Relaxed structures from a DFT study of these cases:
- an N dangling bond (backed by two Si) with O in place of the N near the interface of Si2N2O on Si(001)
- an N dangling bond (backed by two Si) near the interface of Si2N2O on Si(001)

They can include metastable forms and reference structures, such as a clean host or a free molecule. Learned potentials proposed many of the starting structures, and made any amorphous part.

A periodic cell (H7N49O26Si161, charge +2), relaxed in r2SCAN:
243
Lattice="11.5491 0 0 0 11.5491 0 -0.0578 0.2343 28.0609" pbc="T T T"
O 7.348 7.444 0.092
N 11.329 0.216 0.181
N 3.505 3.321 0.375
Si 9.493 3.905 0.722
Si 6.538 11.468 0.685
Si 1.386 0.315 0.909
Si 5.107 3.692 0.927
Si 5.887 7.622 0.86
Si 1.35 7.756 0.9
Si 9.704 0.087 1.003
Si 10.463 7.797 0.993
Si 2.079 4.01 1.157
Si 1.891 9.789 2.043
Si 5.812 1.799 2.108
Si 9.607 5.862 2.083
Si 5.96 9.629 2.103
Si 5.574 5.705 2.184
Si 9.521 2.056 2.255
Si 9.749 9.661 2.261
Si 1.666 2.072 2.422
Si 1.911 5.974 2.365
Si 3.891 9.744 3.378
Si 3.803 1.906 3.488
Si 7.627 5.803 3.45
Si 7.617 1.979 3.596
Si 11.46 5.767 3.597
Si 7.777 9.608 3.578
Si 0.085 9.736 3.62
Si 11.351 2.034 3.748
Si 3.815 5.92 3.69
Si 3.817 3.871 4.869
Si 7.647 3.925 4.904
Si 7.666 7.693 4.915
Si 11.516 7.755 4.917
Si 3.853 7.887 4.915
Si 3.815 11.582 4.885
Si 7.682 11.572 4.918
Si 11.496 0.065 5.014
Si 11.457 3.941 5.049
Si 1.909 0.063 6.295
Si 1.909 3.889 6.267
Si 5.716 3.921 6.263
Si 9.521 3.927 6.338
Si 9.586 7.74 6.296
Si 1.907 7.779 6.266
Si 5.751 7.793 6.3
Si 5.736 11.6 6.263
Si 9.562 11.585 6.338
Si 1.894 1.992 7.646
Si 5.722 1.992 7.63
Si 1.914 5.824 7.604
Si 5.708 5.835 7.638
Si 9.555 1.986 7.668
Si 9.563 5.833 7.687
Si 1.876 9.688 7.652
Si 5.739 9.712 7.667
Si 9.555 9.664 7.685
Si 3.794 2.009 9.016
Si 7.631 1.996 9.018
Si 11.506 1.993 8.995
Si -0.012 5.796 8.974
Si 3.79 5.819 9.009
Si 7.625 5.829 9.022
Si 3.802 9.7 9.021
Si 11.508 9.677 9.018
Si 7.635 9.711 9.054
Si -0.021 7.71 10.324
Si 3.787 7.747 10.341
Si 3.769 0.096 10.382
Si 7.63 0.106 10.41
Si 3.776 3.916 10.413
Si 7.633 3.901 10.406
Si 11.52 3.898 10.387
Si 7.616 7.755 10.358
Si 11.505 11.629 10.357
Si 9.585 7.715 11.634
Si 9.589 3.896 11.746
Si 1.879 7.734 11.714
Si 5.689 7.727 11.705
Si 9.597 11.644 11.721
Si 5.678 0.145 11.75
Si 1.856 3.9 11.818
Si 5.699 3.906 11.773
Si 1.844 11.642 11.77
Si 9.586 9.641 12.944
Si 5.608 9.698 12.949
Si 1.782 9.66 13.049
Si 9.649 1.984 13.147
Si 5.715 5.825 13.122
Si 9.553 5.852 13.06
Si 1.892 1.979 13.227
Si 5.679 2.041 13.221
Si 1.876 5.863 13.151
Si 7.595 9.636 14.125
Si 3.712 9.69 14.342
Si 11.434 5.972 14.441
Si 11.399 9.683 14.43
Si 7.706 2.004 14.458
Si 3.825 5.785 14.525
Si 7.663 5.805 14.47
Si -0.015 2.003 14.627
Si 3.776 1.996 14.699
Si 7.597 11.459 15.522
Si 7.407 7.844 15.609
Si 3.671 7.793 15.711
Si 0.111 4.11 15.804
Si 7.837 3.911 15.892
Si 3.759 11.458 15.89
Si 11.458 11.505 15.912
Si 11.259 7.842 15.956
Si 3.845 3.986 16.114
Si 5.808 10.674 16.825
Si 5.543 8.176 17.04
Si 9.367 11.331 17.016
Si 1.78 7.864 17.104
Si 9.059 8.372 17.12
Si 5.955 3.644 17.245
Si 9.855 4.296 17.236
Si 1.853 4.638 17.349
Si 1.822 11.118 17.268
O 9.305 1.157 17.947
N 1.918 9.452 17.976
N 9 9.881 18.031
N 1.709 6.294 18.064
N 6.154 2.131 18.287
O 8.732 7.254 18.331
H 10.122 3.436 18.408
Si 10.112 6.401 18.392
O 5.426 7.218 18.394
O 1.474 3.524 18.507
N 1.933 0.681 18.605
Si 6.14 0.434 18.651
N 6.383 4.648 18.656
Si 1.735 2.227 19.429
Si 5.594 5.966 19.442
Si 8.962 1.408 19.492
Si 6.665 3.211 19.531
N 11.068 7.054 19.628
Si 8.271 9.875 19.617
N 4.875 11.258 19.62
Si 3.321 0.379 19.708
Si 1.197 6.565 19.731
Si 1.68 9.47 19.68
N 7.767 11.694 19.848
N 3.39 2.084 19.94
O 6.739 9.394 19.904
N 8.223 2.847 20.023
N 4.185 5.146 20.033
O 0.08 9.669 19.953
O 10.235 1.13 20.436
N 2.127 7.938 20.358
Si 10.783 8.471 20.642
N 2.537 10.648 20.594
Si 4.151 3.413 20.681
N 1.389 5.317 20.809
O 6.391 6.521 20.783
N 9.172 8.973 20.798
Si 5.473 10.033 20.772
O 5.733 3.067 20.859
N 0.849 2.5 20.956
Si 3.058 5.473 21.274
N 4.748 8.591 21.447
Si 10.899 2.058 21.614
Si 7.554 0.316 21.674
Si 8.453 3.229 21.716
O 10.06 3.472 21.756
Si 1.389 3.899 21.818
Si 3.098 8.139 21.835
N 3.104 3.879 21.897
N 6.055 11.176 21.975
H 7.703 4.416 22.093
Si 5.965 7.441 22.079
O 11.402 8.191 22.114
Si 2.436 10.803 22.275
N 8.776 10.97 22.388
N 8.072 1.748 22.528
N 3.068 6.594 22.536
Si 8.716 9.283 22.487
O 3.648 0.202 22.664
N 7.22 8.457 22.734
O 1.1 11.467 22.832
N 2.585 9.283 22.979
Si 5.146 0.356 23.229
N 10.781 1.435 23.239
N 5.184 2.062 23.401
N 0.827 4.245 23.437
N 5.411 6.37 23.43
Si 9.189 0.712 23.475
H 6.066 2.543 23.518
Si 11.094 8.041 23.72
H 6.928 8.649 23.694
O 7.96 6.024 23.843
Si 0.851 1.101 23.923
N 10.537 6.466 23.913
N 9.743 9.099 23.917
N 2.226 2.141 23.979
Si 3.804 5.986 24.006
Si 3.89 2.622 24.338
Si 11.326 5.077 24.417
N 3.511 4.331 24.465
Si 6.541 5.938 24.596
Si 2.174 9.357 24.641
Si 1.903 3.701 24.712
Si 9.217 5.913 24.812
N 0.889 8.174 24.794
N 5.405 11.354 24.807
H 1.701 10.672 24.941
N 8.533 11.546 24.928
N 9.885 4.326 25.007
H 5.25 10.397 25.094
O 6.553 4.441 25.216
Si 9.223 10.012 25.299
N 3.234 6.808 25.405
O 0.584 0.719 25.473
O 6.449 7.097 25.744
O 3.429 9.323 25.735
N 0.716 5.492 25.845
Si 1.53 6.965 25.858
N 4.139 2.068 25.992
Si 5.421 0.956 26.086
N 6.867 1.935 26.145
O 8.09 9.164 26.107
O 8.925 6.66 26.225
N 9.8 1.723 26.323
O 10.446 10.471 26.273
Si 8.262 0.968 26.397
N 1.641 3.217 26.359
Si 9.767 3.419 26.449
Si 10.99 0.466 26.561
Si 6.875 3.605 26.603
Si 7.706 7.676 26.602
Si 3.543 7.971 26.653
Si 2.949 2.413 27.173
Si 0.805 4.404 27.274
N 8.372 3.87 27.359
N 1.976 7.672 27.374
O 5.457 11.622 27.458
O 5.78 4.224 27.576
H 9.998 8.176 27.643
N 10.787 3.988 27.693
O 4.719 8.047 27.719
O 2.417 0.99 27.806
N 8.145 0.273 28.018

A periodic cell (H7N49O26Si161), relaxed in r2SCAN:
243
Lattice="11.5491 0 0 0 11.5491 0 -0.0578 0.2343 28.0609" pbc="T T T"
O 7.345 7.461 0.089
N 11.331 0.213 0.177
N 3.506 3.323 0.374
Si 9.495 3.906 0.726
Si 6.539 11.473 0.688
Si 1.387 0.318 0.907
Si 5.107 3.694 0.93
Si 5.883 7.63 0.856
Si 1.352 7.76 0.896
Si 9.705 0.087 0.999
Si 10.465 7.802 0.992
Si 2.079 4.014 1.154
Si 1.894 9.793 2.045
Si 5.814 1.803 2.113
Si 9.611 5.866 2.082
Si 5.959 9.634 2.106
Si 5.575 5.71 2.183
Si 9.525 2.056 2.256
Si 9.751 9.665 2.262
Si 1.668 2.075 2.421
Si 1.913 5.978 2.363
Si 7.631 5.809 3.448
Si 3.892 9.747 3.384
Si 3.804 1.909 3.493
Si 7.622 1.981 3.599
Si 11.463 5.772 3.597
Si 7.779 9.611 3.579
Si 0.086 9.739 3.622
Si 11.354 2.035 3.75
Si 3.816 5.924 3.69
Si 3.82 3.877 4.873
Si 7.655 3.932 4.902
Si 7.67 7.695 4.918
Si 11.52 7.758 4.92
Si 3.856 7.888 4.92
Si 3.818 11.586 4.893
Si 7.687 11.574 4.921
Si 11.5 0.067 5.019
Si 11.46 3.945 5.049
Si 1.912 0.065 6.304
Si 5.744 0.052 6.269
Si 1.909 3.894 6.271
Si 5.726 3.928 6.26
Si 9.526 3.932 6.342
Si 9.591 7.741 6.301
Si 1.909 7.78 6.271
Si 5.757 7.793 6.305
Si 9.566 11.587 6.345
Si 5.737 2.001 7.626
Si 1.916 5.826 7.612
Si 5.717 5.836 7.645
Si 1.895 1.998 7.651
Si 9.561 1.991 7.673
Si 9.57 5.835 7.696
Si 1.88 9.688 7.66
Si 5.746 9.71 7.673
Si 9.562 9.664 7.693
Si 3.808 2.022 9.001
Si 7.639 1.999 9.027
Si 11.508 1.996 9.006
Si -0.009 5.8 8.99
Si 3.796 5.821 9.012
Si 7.633 5.83 9.035
Si 3.809 9.698 9.024
Si 11.513 9.676 9.03
Si 7.643 9.706 9.064
Si -0.017 7.712 10.345
Si 3.782 0.112 10.356
Si 7.645 0.103 10.414
Si 3.777 3.917 10.414
Si 7.644 3.902 10.422
Si 11.521 3.9 10.404
Si 3.792 7.743 10.351
Si 7.63 7.753 10.377
Si 11.508 11.631 10.367
Si 1.874 0.107 11.744
Si 5.679 0.142 11.733
Si 1.889 7.743 11.729
Si 5.697 7.721 11.715
Si 9.595 7.713 11.668
Si 9.601 11.623 11.742
Si 1.863 3.907 11.827
Si 5.697 3.91 11.775
Si 9.596 3.901 11.778
Si 5.615 9.703 12.944
Si 9.623 9.632 12.991
Si 1.789 9.697 13.024
Si 5.738 5.819 13.139
Si 9.582 5.853 13.106
Si 1.887 1.974 13.224
Si 5.68 2.032 13.205
Si 9.653 1.969 13.159
Si 1.868 5.866 13.168
Si 7.596 9.616 14.121
Si 3.713 9.694 14.328
Si 7.691 2.002 14.448
Si 3.831 5.795 14.524
Si 7.671 5.797 14.507
Si 11.463 5.964 14.502
Si 11.461 9.588 14.458
Si -0.01 1.977 14.645
Si 3.776 1.994 14.687
Si 7.59 11.454 15.497
Si 7.366 7.847 15.623
Si 3.654 7.806 15.708
Si 0.049 4.071 15.835
Si 7.869 3.874 15.917
Si 3.753 11.456 15.884
Si 11.448 11.455 15.892
Si 3.834 3.986 16.103
Si 11.205 7.774 16.095
Si 5.805 10.667 16.807
Si 5.522 8.173 17.017
Si 9.062 8.48 17.041
Si 9.351 11.33 17.001
Si 1.771 7.847 17.091
Si 5.952 3.64 17.221
Si 9.83 4.278 17.337
Si 1.832 4.637 17.332
Si 1.808 11.106 17.259
O 9.263 1.157 17.93
N 1.931 9.452 17.981
N 8.92 9.948 18.037
N 1.77 6.281 18.073
Si 10.314 6.502 18.1
O 8.871 7.311 18.209
N 6.134 2.128 18.285
H 10.161 3.273 18.378
O 5.41 7.222 18.389
O 1.495 3.53 18.518
Si 6.135 0.43 18.636
N 1.933 0.681 18.6
N 6.355 4.643 18.645
Si 1.733 2.225 19.421
Si 5.585 5.969 19.425
Si 8.944 1.421 19.471
Si 6.644 3.212 19.52
N 11.099 7.056 19.585
Si 8.254 9.883 19.609
N 4.87 11.258 19.617
Si 3.316 0.377 19.696
Si 1.192 6.568 19.717
Si 1.679 9.463 19.677
O 6.729 9.395 19.93
N 7.745 11.712 19.86
N 3.38 2.078 19.956
N 8.201 2.854 20.023
N 4.183 5.147 20.044
O 0.089 9.675 19.981
O 10.213 1.142 20.43
N 2.145 7.936 20.362
Si 10.779 8.429 20.589
N 2.541 10.649 20.597
Si 4.141 3.417 20.676
N 1.389 5.324 20.815
O 6.376 6.522 20.777
N 9.175 8.978 20.78
Si 5.461 10.04 20.77
O 5.722 3.068 20.86
N 0.84 2.502 20.957
Si 3.052 5.477 21.273
N 4.746 8.601 21.467
Si 10.885 2.067 21.6
Si 7.541 0.324 21.662
Si 8.438 3.234 21.703
O 10.045 3.476 21.764
Si 1.383 3.908 21.803
Si 3.095 8.138 21.829
N 3.099 3.88 21.903
N 6.044 11.179 21.981
H 7.69 4.416 22.101
Si 5.968 7.449 22.067
O 11.38 8.165 22.094
Si 2.43 10.801 22.269
N 8.759 10.974 22.387
N 8.059 1.754 22.53
N 3.067 6.595 22.543
Si 8.725 9.284 22.456
N 7.233 8.449 22.728
O 3.635 11.736 22.712
O 1.094 11.464 22.835
N 2.57 9.28 22.976
Si 5.144 0.348 23.234
N 10.774 1.438 23.232
N 5.185 2.053 23.41
N 0.825 4.246 23.441
N 5.413 6.373 23.433
Si 9.179 0.717 23.459
H 6.064 2.547 23.474
Si 11.093 8.038 23.692
H 6.946 8.644 23.687
Si 0.841 1.105 23.911
O 7.961 6.026 23.855
N 10.536 6.465 23.924
N 9.749 9.104 23.903
N 2.225 2.137 23.983
Si 3.805 5.986 24
Si 3.889 2.622 24.331
Si 11.326 5.077 24.419
N 3.513 4.33 24.47
Si 6.539 5.941 24.596
Si 2.163 9.356 24.63
Si 1.904 3.697 24.701
Si 9.219 5.915 24.82
N 0.883 8.169 24.785
N 5.416 11.353 24.817
N 8.537 11.55 24.927
N 9.885 4.327 25.016
H 1.683 10.664 24.951
H 5.246 10.399 25.106
O 6.552 4.446 25.223
Si 9.228 10.013 25.28
N 3.231 6.802 25.41
O 0.578 0.728 25.468
O 3.425 9.322 25.725
O 6.449 7.097 25.751
N 0.703 5.502 25.857
Si 1.524 6.969 25.853
N 4.139 2.07 25.992
Si 5.422 0.96 26.085
O 8.097 9.166 26.098
N 6.87 1.938 26.152
O 8.924 6.66 26.236
N 9.799 1.724 26.334
O 10.445 10.47 26.269
Si 8.262 0.965 26.392
N 1.641 3.225 26.357
Si 9.768 3.42 26.454
Si 10.988 0.465 26.555
Si 6.878 3.608 26.605
Si 7.707 7.682 26.599
Si 3.539 7.973 26.645
Si 2.949 2.419 27.168
Si 0.805 4.409 27.272
N 8.373 3.872 27.365
N 1.972 7.682 27.37
O 5.454 11.633 27.464
O 5.784 4.224 27.581
H 10 8.184 27.643
N 10.789 3.984 27.699
O 4.712 8.054 27.718
O 2.416 0.995 27.803
N 8.144 0.271 28.018

A periodic cell (H7N49O26Si161, charge +2), relaxed in HSE06:
243
Lattice="11.5491 0 0 0 11.5491 0 -0.0578 0.2343 28.0609" pbc="T T T"
O 7.331 7.458 0.082
N 11.332 0.213 0.177
N 3.512 3.31 0.387
Si 9.505 3.907 0.731
Si 6.547 11.483 0.687
Si 1.387 0.309 0.908
Si 5.108 3.685 0.946
Si 5.875 7.628 0.854
Si 1.344 7.744 0.898
Si 9.71 0.091 0.997
Si 10.459 7.795 1.013
Si 2.087 4.001 1.162
Si 1.885 9.781 2.043
Si 5.818 1.798 2.128
Si 9.609 5.859 2.099
Si 5.958 9.637 2.099
Si 5.572 5.709 2.189
Si 9.53 2.055 2.259
Si 9.749 9.669 2.266
Si 1.669 2.065 2.424
Si 1.911 5.969 2.368
Si 3.888 9.746 3.376
Si 3.804 1.903 3.493
Si 7.625 5.804 3.456
Si 7.627 1.981 3.604
Si 11.462 5.765 3.603
Si 7.774 9.611 3.578
Si 0.084 9.734 3.623
Si 3.814 5.923 3.694
Si 11.355 2.033 3.753
Si 3.818 3.871 4.869
Si 7.649 3.928 4.91
Si 7.666 7.695 4.917
Si 11.516 7.754 4.919
Si 3.851 7.891 4.915
Si 3.813 11.58 4.889
Si 7.684 11.572 4.92
Si 11.498 0.064 5.017
Si 11.46 3.94 5.055
Si 1.91 0.063 6.299
Si 1.912 3.89 6.269
Si 5.717 3.921 6.264
Si 9.523 3.928 6.342
Si 9.586 7.741 6.297
Si 1.906 7.78 6.267
Si 5.75 7.794 6.301
Si 5.737 11.6 6.264
Si 9.563 11.584 6.34
Si 1.895 1.993 7.648
Si 5.722 1.992 7.63
Si 1.916 5.825 7.604
Si 5.708 5.836 7.638
Si 9.556 1.986 7.669
Si 9.564 5.835 7.689
Si 1.876 9.688 7.654
Si 5.739 9.712 7.668
Si 9.556 9.664 7.687
Si 3.795 2.01 9.016
Si 7.631 1.996 9.018
Si 11.507 1.994 8.995
Si -0.011 5.797 8.974
Si 3.791 5.82 9.009
Si 7.624 5.829 9.022
Si 3.802 9.702 9.02
Si 11.508 9.677 9.02
Si 7.636 9.711 9.054
Si -0.02 7.71 10.324
Si 3.787 7.748 10.34
Si 3.77 0.098 10.38
Si 7.63 0.106 10.41
Si 3.775 3.917 10.412
Si 7.632 3.901 10.406
Si 11.52 3.898 10.387
Si 7.615 7.756 10.357
Si 11.505 11.631 10.356
Si 9.586 7.716 11.632
Si 5.678 0.146 11.75
Si 9.589 3.896 11.745
Si 1.88 7.735 11.712
Si 5.689 7.73 11.703
Si 9.596 11.645 11.719
Si 1.856 3.9 11.818
Si 5.697 3.906 11.772
Si 1.847 11.643 11.766
Si 9.588 9.642 12.94
Si 5.608 9.699 12.95
Si 1.786 9.664 13.044
Si 9.649 1.984 13.145
Si 5.712 5.828 13.117
Si 1.876 5.864 13.149
Si 9.552 5.853 13.057
Si 1.892 1.977 13.224
Si 5.678 2.041 13.219
Si 7.597 9.637 14.121
Si 3.713 9.689 14.342
Si 11.434 5.977 14.437
Si 11.404 9.689 14.423
Si 7.704 2.004 14.455
Si 3.824 5.786 14.523
Si 7.659 5.811 14.461
Si -0.015 2.001 14.624
Si 3.774 1.991 14.697
Si 7.596 11.457 15.521
Si 7.408 7.849 15.606
Si 3.667 7.793 15.712
Si 0.115 4.112 15.796
Si 7.828 3.917 15.881
Si 11.264 7.854 15.941
Si 3.76 11.452 15.892
Si 11.459 11.504 15.913
Si 3.842 3.984 16.105
Si 5.811 10.666 16.826
Si 5.544 8.17 17.033
Si 9.364 11.328 17.016
Si 1.774 7.862 17.106
Si 9.067 8.376 17.112
Si 5.951 3.635 17.244
Si 9.85 4.297 17.212
Si 1.851 4.635 17.346
Si 1.824 11.112 17.273
O 9.305 1.15 17.95
N 1.913 9.447 17.979
N 8.998 9.881 18.028
N 1.7 6.29 18.06
N 6.156 2.126 18.284
O 8.751 7.255 18.319
H 10.082 3.446 18.395
Si 10.114 6.389 18.402
O 5.431 7.206 18.382
O 1.478 3.509 18.493
N 1.941 0.672 18.612
Si 6.147 0.428 18.656
N 6.374 4.638 18.652
Si 1.739 2.223 19.429
Si 5.587 5.959 19.436
Si 8.957 1.405 19.49
Si 6.659 3.205 19.529
N 11.071 7.052 19.623
Si 8.269 9.878 19.615
N 4.878 11.258 19.62
Si 3.324 0.375 19.711
Si 1.2 6.561 19.729
Si 1.685 9.466 19.685
N 7.761 11.693 19.844
N 3.388 2.079 19.944
O 6.739 9.403 19.909
N 8.219 2.844 20.017
N 4.182 5.136 20.027
O 0.09 9.663 19.966
O 10.229 1.133 20.433
N 2.131 7.931 20.355
Si 10.784 8.467 20.64
N 2.55 10.638 20.601
Si 4.15 3.413 20.677
N 1.394 5.312 20.804
O 6.372 6.518 20.778
N 9.176 8.979 20.791
Si 5.474 10.041 20.778
N 0.847 2.5 20.949
O 5.73 3.065 20.855
Si 3.059 5.472 21.269
N 4.75 8.599 21.451
Si 10.897 2.058 21.609
Si 7.554 0.315 21.67
Si 8.453 3.222 21.707
O 10.057 3.468 21.746
Si 1.394 3.893 21.819
Si 3.102 8.142 21.83
N 3.108 3.88 21.896
N 6.053 11.185 21.978
H 7.705 4.41 22.089
Si 5.961 7.441 22.075
O 11.383 8.168 22.113
Si 2.44 10.799 22.282
N 8.771 10.968 22.386
N 8.077 1.743 22.519
N 3.083 6.595 22.524
Si 8.715 9.282 22.479
N 7.223 8.451 22.724
O 3.652 11.736 22.689
O 1.112 11.482 22.829
N 2.573 9.274 22.978
Si 5.149 0.362 23.239
N 10.782 1.433 23.23
N 5.175 2.066 23.409
N 0.82 4.243 23.428
N 5.414 6.374 23.432
Si 9.193 0.712 23.466
H 6.053 2.553 23.519
Si 11.084 8.034 23.72
H 6.935 8.637 23.684
O 7.96 6.015 23.85
Si 0.852 1.113 23.919
N 10.529 6.463 23.932
N 9.742 9.102 23.91
N 2.216 2.163 23.982
Si 3.807 5.989 24
Si 3.875 2.628 24.34
Si 11.319 5.069 24.408
N 3.505 4.341 24.466
Si 6.542 5.952 24.603
Si 2.155 9.344 24.639
Si 1.894 3.729 24.729
Si 9.211 5.909 24.827
N 0.88 8.155 24.789
N 5.421 11.366 24.815
H 1.654 10.651 24.927
N 8.545 11.558 24.926
N 9.886 4.328 25.019
H 5.245 10.416 25.11
O 6.553 4.469 25.25
Si 9.229 10.021 25.292
N 3.234 6.822 25.392
O 0.583 0.718 25.464
O 6.454 7.129 25.729
O 3.4 9.329 25.743
N 0.759 5.45 25.814
Si 1.534 6.949 25.845
N 4.14 2.075 25.991
Si 5.433 0.976 26.084
N 6.88 1.95 26.144
O 8.106 9.172 26.106
O 8.912 6.661 26.232
N 9.809 1.728 26.328
O 10.449 10.476 26.267
Si 8.27 0.977 26.398
N 1.65 3.202 26.369
Si 9.774 3.422 26.46
Si 10.993 0.468 26.556
Si 6.887 3.614 26.618
Si 7.705 7.691 26.599
Si 3.527 7.974 26.652
Si 2.955 2.406 27.181
Si 0.818 4.39 27.276
N 8.385 3.87 27.373
N 1.962 7.652 27.369
O 5.468 11.653 27.462
O 5.798 4.208 27.607
N 10.795 4 27.696
O 4.698 8.042 27.721
H 9.987 8.164 27.664
O 2.423 0.984 27.815
N 8.15 0.284 28.018

A periodic cell (H7N49O26Si161, charge +1, net moment 1 μB), relaxed in HSE06:
243
Lattice="11.5491 0 0 0 11.5491 0 -0.0578 0.2343 28.0609" pbc="T T T"
O 7.332 7.469 0.083
N 11.332 0.21 0.175
N 3.512 3.311 0.386
Si 9.507 3.905 0.733
Si 6.547 11.484 0.688
Si 1.385 0.311 0.907
Si 5.107 3.685 0.949
Si 5.874 7.632 0.853
Si 1.345 7.747 0.898
Si 9.709 0.09 0.995
Si 10.46 7.796 1.013
Si 2.086 4.002 1.16
Si 1.885 9.784 2.045
Si 5.818 1.798 2.131
Si 9.61 5.859 2.098
Si 5.956 9.638 2.101
Si 5.572 5.712 2.188
Si 9.53 2.053 2.26
Si 9.749 9.669 2.266
Si 1.669 2.066 2.424
Si 1.911 5.97 2.366
Si 3.888 9.746 3.38
Si 3.803 1.903 3.496
Si 7.626 5.805 3.456
Si 7.628 1.98 3.607
Si 11.463 5.766 3.603
Si 7.774 9.611 3.579
Si 0.084 9.735 3.625
Si 3.814 5.923 3.695
Si 11.356 2.032 3.754
Si 3.818 3.872 4.872
Si 7.651 3.929 4.91
Si 7.666 7.695 4.918
Si 11.516 7.755 4.92
Si 3.851 7.89 4.918
Si 3.813 11.58 4.894
Si 7.684 11.571 4.924
Si 11.498 0.064 5.021
Si 11.46 3.94 5.055
Si 1.909 0.062 6.304
Si 1.91 3.89 6.271
Si 5.719 3.922 6.264
Si 9.524 3.929 6.344
Si 9.586 7.74 6.3
Si 1.905 7.779 6.27
Si 5.751 7.792 6.303
Si 5.738 11.599 6.269
Si 9.563 11.584 6.345
Si 5.725 1.994 7.632
Si 1.914 5.824 7.608
Si 5.71 5.835 7.642
Si 1.893 1.994 7.651
Si 9.556 1.987 7.673
Si 9.564 5.835 7.694
Si 1.875 9.686 7.659
Si 5.741 9.709 7.671
Si 9.557 9.662 7.691
Si 3.797 2.014 9.012
Si 7.633 1.996 9.024
Si 11.505 1.994 9.001
Si -0.012 5.797 8.982
Si 3.79 5.819 9.011
Si 7.625 5.828 9.029
Si 3.803 9.697 9.023
Si 11.508 9.674 9.026
Si 7.637 9.707 9.06
Si -0.02 7.709 10.335
Si 3.786 7.744 10.345
Si 3.772 0.101 10.369
Si 7.634 0.102 10.414
Si 3.771 3.917 10.415
Si 7.635 3.9 10.415
Si 11.517 3.898 10.396
Si 7.62 7.753 10.367
Si 11.504 11.629 10.361
Si 9.588 7.712 11.649
Si 5.674 0.145 11.741
Si 1.882 7.735 11.722
Si 5.689 7.725 11.709
Si 9.597 11.633 11.73
Si 1.855 3.903 11.825
Si 5.693 3.907 11.773
Si 9.589 3.897 11.761
Si 1.856 11.645 11.757
Si 5.607 9.702 12.944
Si 9.604 9.635 12.964
Si 1.785 9.675 13.038
Si 5.72 5.824 13.127
Si 9.561 5.852 13.081
Si 1.889 1.972 13.222
Si 5.676 2.035 13.212
Si 9.649 1.975 13.152
Si 1.866 5.864 13.163
Si 7.592 9.629 14.115
Si 3.712 9.689 14.337
Si 11.429 9.638 14.443
Si 7.695 2.007 14.451
Si 3.824 5.788 14.524
Si 7.659 5.802 14.481
Si 11.439 5.971 14.474
Si -0.012 1.988 14.63
Si 3.772 1.989 14.691
Si 7.589 11.456 15.505
Si 7.376 7.851 15.605
Si 3.653 7.797 15.713
Si 0.075 4.086 15.813
Si 7.849 3.898 15.898
Si 3.755 11.45 15.89
Si 11.453 11.48 15.904
Si 11.223 7.818 16.023
Si 3.836 3.98 16.101
Si 5.809 10.664 16.819
Si 5.528 8.169 17.024
Si 9.352 11.335 17.007
Si 1.766 7.854 17.105
Si 9.049 8.438 17.067
Si 5.951 3.633 17.232
Si 9.837 4.295 17.269
Si 1.837 4.632 17.336
Si 1.816 11.105 17.273
O 9.281 1.155 17.94
N 1.919 9.447 17.985
N 8.953 9.922 18.026
N 1.733 6.283 18.064
Si 10.28 6.485 18.172
O 8.844 7.285 18.24
N 6.147 2.125 18.284
H 10.1 3.356 18.376
O 5.425 7.21 18.381
O 1.489 3.512 18.499
N 1.941 0.673 18.61
N 6.358 4.636 18.646
Si 6.147 0.428 18.651
Si 1.738 2.223 19.426
Si 5.583 5.961 19.428
Si 8.948 1.416 19.48
Si 6.649 3.208 19.524
N 11.098 7.06 19.591
Si 8.263 9.884 19.609
N 4.878 11.26 19.62
Si 3.323 0.375 19.706
Si 1.198 6.566 19.724
Si 1.685 9.462 19.688
N 7.751 11.704 19.85
O 6.736 9.406 19.919
N 3.384 2.078 19.952
N 8.207 2.849 20.02
N 4.181 5.139 20.032
O 0.097 9.67 19.988
O 10.219 1.142 20.428
N 2.147 7.931 20.359
Si 10.783 8.439 20.607
N 2.556 10.64 20.603
Si 4.145 3.416 20.674
N 1.396 5.318 20.809
O 6.364 6.519 20.777
N 9.18 8.983 20.778
Si 5.471 10.046 20.777
O 5.724 3.066 20.856
N 0.844 2.503 20.95
Si 3.057 5.476 21.27
N 4.753 8.605 21.462
Si 10.891 2.064 21.602
Si 7.55 0.32 21.663
Si 8.447 3.227 21.703
O 10.051 3.471 21.754
Si 1.39 3.901 21.811
Si 3.104 8.142 21.828
N 3.105 3.882 21.9
N 6.051 11.187 21.982
H 7.699 4.41 22.097
Si 5.965 7.445 22.07
O 11.37 8.151 22.1
Si 2.44 10.798 22.28
N 8.765 10.97 22.384
N 8.072 1.747 22.521
N 3.086 6.596 22.529
Si 8.724 9.282 22.46
N 7.234 8.445 22.72
O 3.648 11.729 22.713
O 1.111 11.479 22.831
N 2.569 9.274 22.977
Si 5.151 0.357 23.242
N 10.78 1.434 23.226
N 5.179 2.061 23.415
N 0.821 4.244 23.433
N 5.417 6.377 23.436
Si 9.19 0.714 23.457
H 6.056 2.555 23.493
Si 11.085 8.031 23.702
H 6.95 8.635 23.68
Si 0.849 1.113 23.912
O 7.962 6.016 23.859
N 10.53 6.463 23.94
N 9.747 9.105 23.901
N 2.219 2.157 23.984
Si 3.808 5.99 23.998
Si 3.879 2.628 24.337
Si 11.321 5.07 24.413
N 3.508 4.34 24.468
Si 6.542 5.953 24.605
Si 2.153 9.343 24.633
Si 1.898 3.722 24.72
Si 9.213 5.91 24.833
N 0.879 8.154 24.783
N 5.426 11.363 24.822
H 1.651 10.648 24.933
N 8.549 11.559 24.925
N 9.887 4.328 25.025
H 5.237 10.416 25.116
O 6.552 4.471 25.255
Si 9.233 10.02 25.28
N 3.232 6.817 25.397
O 0.58 0.722 25.461
O 6.453 7.127 25.737
O 3.401 9.328 25.737
N 0.745 5.462 25.828
Si 1.529 6.954 25.844
N 4.141 2.076 25.992
Si 5.433 0.977 26.084
N 6.881 1.95 26.148
O 8.111 9.171 26.1
O 8.913 6.66 26.24
N 9.808 1.727 26.334
O 10.449 10.475 26.264
Si 8.271 0.974 26.394
N 1.65 3.209 26.366
Si 9.775 3.421 26.463
Si 10.992 0.466 26.552
Si 6.888 3.613 26.62
Si 7.707 7.694 26.599
Si 3.526 7.975 26.648
Si 2.954 2.41 27.177
Si 0.817 4.395 27.274
N 8.386 3.869 27.377
N 1.96 7.661 27.368
O 5.465 11.658 27.466
O 5.8 4.206 27.611
N 10.797 3.994 27.701
O 4.696 8.045 27.722
H 9.988 8.168 27.665
O 2.42 0.989 27.813
N 8.149 0.281 28.018
